Calculations on an O atom (bonded to 1 In, 1 Ga and 1 Zn; 3.85 Å from the defect) at interstitial H (charge +1; as a hydroxyl; nearest metals Ga at 2.3 Å, In at 2.5 Å, Ga at 2.5 Å, Zn at 2.6 Å and Ga at 2.7 Å) in amorphous InGaZnO4 (cooled at 270 K/ps) with LAK on r²SCAN geometries (remark: such values missed their lab check; a learned potential made the glass) yield a C_Q(¹⁷O) of 5.80 MHz.